DFT results

At the r2SCAN+rVV10 with HSE06 band edges level, a NbB$_{2}$ (10-11) [P6/mmm]/CdZnTe$_{2}$ (100) [P-4m2] [zincblende (110)] stack (remark: this method failed a lab check: a barrier's change between two metals on one substrate) shows an E$_{c}$ − E$_{F}$ at the interface of 0.69 eV and an E$_{F}$ − E$_{v}$ at the interface of 0.84 eV.
According to r2SCAN with HSE06 band edges, the AlN (000-1)/Ru$_{2}$B$_{3}$ interface (remark: this method failed its lab check) has an E$_{c}$ − E$_{F}$ at the interface of 2.57 eV and an E$_{F}$ − E$_{v}$ at the interface of 3.03 eV.
At the r2SCAN with HSE06 band edges level, the Si (111)/Ni$_{2}$Si interface, with interfacial Zn (remark: this method failed its lab check) shows an E$_{c}$ − E$_{F}$ at the interface of 0.66 eV and an E$_{F}$ − E$_{v}$ at the interface of 0.46 eV.
At the r2SCAN with hybrid band edges level, a-Al$_{0.8}$Hf$_{0.2}$O$_{1.6}$ deposited on single-layer WSe$_{2}$ (remark: a learned potential made the glass; this method failed its lab check) shows a conduction band offset (CBO, the insulator relative to the semiconductor) of 1.613 eV and a valence band offset (VBO, hole barrier) of 3.702 eV.